Computed values

Within PBE+D3(BJ), a Ti substitutional on Sb (TiSb) (6-fold site) in Sb2 Se3 (space group Pnma) (x_Ti = 6.25%) is found to have a total spin moment ms of the cell of 0.998 μB and a largest atomic spin magnetic moment of 0.664 μB.
The (010) surface plane of Pd1 S1 Se1 (space group Pca2₁) (slab thickness = 5.7 Å) was studied in r²SCAN, where its E_vac − E_CBM equals 4.48 eV.
Within MACE-MPA-0 (machine-learned potential), a neutral vacant Ba site (VBa) in Ba3 N1 (space group P-31m) (supercell size: 24 atoms, chemical potential limit: Ba-rich) is found to have a defect formation enthalpy ΔHf of 0.71 eV.
Within GGA-PBE, the (111) surface of NiSi2 (space group Fm-3m) (12.4 Å film) (remark: doubtful: it includes the strain energy of another functional's geometry) is found to have a specific surface energy of 0.98 J/m².